Simulation summary

At the r²SCAN level, the LiSrN (100) surface (space group No. 131) (outermost layer a half-occupied layer of Sr2N, subsurface Li2N) shows a calculated gap at face of 0.22 eV.
At the r²SCAN level, the α-Mg2SiO4 (110) surface (outermost layer 2 O, subsurface SiO) shows a calculated gap at face of 2.02 eV.
At the r²SCAN+U level, the RbFeP2O7 (110) surface (space group No. 14) (outermost layer O, subsurface a half-occupied layer of Rb2O2 and Rb) shows a calculated gap at face of 2.22 eV.
According to r²SCAN+U, the (110) surface of MgTi2O4 (space group I41/a) (ending in half a plane of Mg over O) has a calculated gap at face of 0.69 eV.
At the r²SCAN level, the Nb2Rh2GaSb (110) surface (space group No. 122) (outermost layer Nb2Rh2GaSb, subsurface Nb2Rh2GaSb) shows a calculated gap at face of 0.00 eV.
At the r²SCAN level, the (11-20) surface of KAuF6 (space group R-3m) (ending in 2 F over KAuF2) shows a calculated gap at face of 2.71 eV.
At the r²SCAN level, the Sr3GaN3 (10-11) surface (space group No. 176) (outermost layer Sr, subsurface N) shows a calculated gap at face of 0.89 eV.
At the r²SCAN level, the La2Te4O11 (101) surface (space group No. 15) (outermost layer Te, subsurface O) shows a calculated gap at face of 3.87 eV.